1. VRuIrGa (space group F-43m), at 1.5 GPa: r²SCAN lattice constant a 6.002 Å, density 12.72 g/cm³, mean distance to the nearest neighbour 2.599 Å, shortest distance from V to its first shell of neighbours 2.599 Å, longest distance from V to its first shell of neighbours 2.599 Å, change in volume -0.572 %
2. GaAlPSb (space group P-4m2), at 3 GPa: r²SCAN lattice constant a 4.048 Å, lattice constant c 11.48 Å, density 4.401 g/cm³, mean distance to the nearest neighbour 2.436 Å, shortest distance from Sb to its first shell of neighbours 2.570 Å, longest distance from Sb to its first shell of neighbours 2.586 Å